Calculated properties

Q: What does DFT (PBEsol) give for the Hf-Rh-Ni-Cu compound HfRhNiCu [Pmmm] (+1.6% equibiaxial strain in (001))?
A: The density of states within about 0.2 eV of the Fermi level is 0.268 states/eV per atom, the mean Fermi velocity is 3.107 10⁵ m/s and the mean in-plane stress, positive in tension is 4.366 GPa.

Task: estimate the HISS result for the hafnium tin platinum selenide HfSnPt3Se10 [P3m1] (at p = 1.5 GPa).
Answer: density of states within about 0.4 eV of the Fermi level 0.061 states/eV per atom